Simulation summary

Ti₁₆N₁₅ in Im3̄m, nonmagnetic calculation by DFT-r2SCAN → crystallographic density D_x 5.35 g/cm³, crystal binding energy relative to isolated atoms 6.63 eV atom⁻¹, density of states at the Fermi level 0.462 per eV per atom